First-principles data

Q: What does r²SCAN give for the N5Sc4Ta(1 0 5) surface (Immm, No. 71)?
A: The WF is 2.33 eV.

Q: What does r²SCAN give for the Ge2MnPd3(1 1 0) surface (Pmc21, No. 26)?
A: The WF is 4.30 eV.

Task: estimate the r²SCAN result for the (301) surface of Ti2WB2 (P4/mbm).
Answer: WF 4.03 eV

Task: estimate the r²SCAN result for the Ni2Ru(0 0 1) surface (Immm, No. 71).
Answer: WF 4.82 eV

Q: What does r²SCAN give for the SbSc6Se4(1 3 0) surface (Cmcm, No. 63)?
A: The WF is 3.17 eV.

Q: What does r2SCAN+rVV10 give for the In2Te(01-11) surface (P-3m1, No. 164)?
A: The WF is 3.79 eV.

Q: What does r²SCAN give for the SSbSc2(2 1 0) surface (Pnma, No. 62)?
A: The WF is 3.55 eV.

Q: What does GGA-PBEsol give for the InLa2N(1 5 1) surface (Cmcm, No. 63)?
A: The WF is 2.61 eV.

Q: What does r²SCAN give for the BaCo2N2(0 0 1) surface (I4/mcm, No. 140)?
A: The WF is 1.53 eV.

Task: estimate the r2SCAN+rVV10 result for the (013) surface of Sc3CuSi2 (Pnma).
Answer: WF 4.06 eV

Q: What does r²SCAN give for the Mn2Se4Tl(1 1 2) surface (P2/m, No. 10)?
A: The WF is 4.91 eV.

Q: What does r²SCAN give for the (102) surface of ZrCuSn2 (P4/nmm)?
A: The WF is 4.51 eV.

Task: estimate the r²SCAN result for the CoFeHo(0 3 1) surface (Imma, No. 74).
Answer: WF 3.25 eV

Task: estimate the r²SCAN result for the (111) surface of L12 YPt3 (Pm-3m).
Answer: WF 4.34 eV

Q: What does r2SCAN+rVV10 give for the OsPa2(1 1 0) surface (I4/mcm, No. 140)?
A: The WF is 3.09 eV.

Task: estimate the r²SCAN result for the BaCdRh(0 1 3) surface (Pnma, No. 62).
Answer: WF 2.68 eV

Q: What does r2SCAN+rVV10 give for the Ag2LaSb2(1 5 1) surface (Cmcm, No. 63)?
A: The WF is 4.19 eV.

Task: estimate the r²SCAN result for the (110) surface of Ca3ZnO (Pm-3m).
Answer: WF 2.66 eV

Task: estimate the r²SCAN result for the Ra2Si(0 0 1) surface (Pnma, No. 62).
Answer: WF 2.17 eV

Q: What does r²SCAN give for the (131) surface of Sc6SiSe5 (C2/m)?
A: The WF is 3.10 eV.

Q: What does r²SCAN give for the (01-14) surface of Zr6Tc5Au (P-3m1)?
A: The WF is 4.21 eV.

Q: What does r²SCAN give for the Sn3ZnZr5(10-10) surface (P63/mcm, No. 193)?
A: The WF is 4.36 eV.

Task: estimate the r²SCAN result for the (110) surface of MgRu2O6 (P42/mnm).
Answer: WF 6.61 eV

Task: estimate the r²SCAN result for the La2Si4Zr3(0 0 1) surface (P21/c, No. 14).
Answer: WF 3.15 eV